Simulation summary

MnP-type PdSi, (001) surface, t$_{film}$ = 6.2 Å by PBE -> surface energy per unit area 1.5 J m⁻²
monoclinic BaSrTi$_2$O$_6$ (Cm), phosphorus replacing oxygen (site 3 of 4), with 16.7% phosphorus by PBEsol (remark: doubtful: the moment doesn't fit the electron count, so bands are partly filled on this k-mesh) -> total magnetization of the cell 0.875 μ_B, largest local magnetic moment (spin contribution) 0.293 μ_B
orthorhombic LuSc$_2$TaO$_7$ (C222$_1$) by r²SCAN -> computed E$_g$ 3.9 eV
trigonal WMoN$_2$ (P3m1), (11-20) surface, t$_{film}$ = 8.8 Å by PBE -> electronic DOS in a window of about ±0.2 eV centered on the Fermi energy 0.576 states/eV per atom
gray As by PBEsol -> unit-cell edge length a 3.789 Å, cell length c 10.08 Å; vs experimental value: a = 3.76, c = 10.548 Å (trigonal)
LiNbO3-type LiTaO$_3$, (11-20) surface, t$_{film}$ = 7.7 Å by PBE -> CBM depth below vacuum 3.9 eV
LaZnSbO, (100)-oriented slab, ≈8-Å-thick layer with the outermost Sb substituted by As, indices in the ordered crystal's lattice basis by PBEsol -> CBM depth below vacuum 2.2 eV
rhombohedral CdZnNCl (R3m) by MACE-MPA-0 (machine-learned potential) -> ΔH$_f$ -0.2 eV atom⁻¹